DFT results

| crystal | space group | system | functional | remark | result |
|---|---|---|---|---|---|
| Ba1 Se4 Ti1 Zn1 | P4/nbm | - | GGA-PBEsol | - | elastic constant C13 16.34 GPa; elastic constant C33 69.80 GPa; elastic constant C44 15.49 GPa; Poisson's ratio ν_H in the Hill approximation 0.270; polycrystalline longitudinal sound velocity 3.321 km/s; speed of sound (shear waves, polycrystal) 1.864 km/s |
| BiBr3 | P21/c | sheet, 2 layers | r2SCAN+D3(BJ) | - | electron affinity (EA) 4.13 eV |
| Ag1 Bi1 Te2 | R-3m | Sb incorporated on the Te sublattice, 1 of 14 replaced | r²SCAN | - | electronic density of states near the Fermi level (within about 0.4 eV) 0.281 states/eV per atom |
| Pd1 Pt1 | P-6m2 | (11-20) face, thickness t = 4.1 Å | PET-OMAD-S (machine-learned potential) | - | surface formation energy 2.02 J/m2 |
| In3 Ru1 Y1 | Pm-3m | neutral Ru antisite on the In site (14-fold site), 30-site supercell, all Δμ = 0 relative to the elemental phases | PET-OMat-S (machine-learned potential) | - | defect formation enthalpy ΔH_f 1.13 eV |
| AgSnMnTe3 | - | (001) film, about 9 Å thick (on the ordered crystal's own axes) | HSE | - | calculated E_g 0.00 eV |
| Ni2 Te1 Y2 | P-6m2 | (11-20) face, thickness t = 8.0 Å | HSE | - | work function 3.53 eV |
| Mo1 Si2 Ta2 | P4/mbm | (100) face, thickness t = 6.5 Å | HSE | - | ionization potential (IP) 4.68 eV |
| Al1 Ga3 S2 Se4 | P1 | - | r²SCAN | - | bulk modulus K 34 GPa |
| NiCl2 | P63mc | Te substituting for Cl (site 2 of 2), 1 in 16 | GGA-PBEsol | doubtful: it includes the strain energy of another functional's geometry | substitution energy 1.66 eV |
| Al2 S3 | Cmc2_1 | - | LMBJ | - | effective mass of electrons 0.67 m₀ |
| Cd4 Hg1 S4 Te1 | Imm2 | (010) face, thickness t = 8.5 Å | HSE | - | surface formation energy 0.29 J/m2 |
| Fe1 Ga4 | Im-3m | neutral Fe antisite on the Ga site, iron-rich, 25 atoms/cell | MACE-MPA-0 (machine-learned potential) | - | defect formation enthalpy ΔH_f 0.87 eV |
| wolframite-type ScTaO4 | - | Se incorporated on the Ta sublattice, 1 of 4 replaced | HSE | - | substitution energy 10.21 eV |
| C1 Mo2 | Pnnm | (010) face, thickness t = 7.8 Å | r²SCAN | - | mean distance to the closest neighbouring atom 2.073 Å; extent of the slab's atomic coordinates along the surface normal 6.394 Å; shortest interatomic distance d_min 2.018 Å |
| BaSr4Zn | P4/mmm | - | GGA-PBEsol | - | minimum optical phonon frequency ω_min at the Γ point (imaginary modes negative) 30.42 1/cm |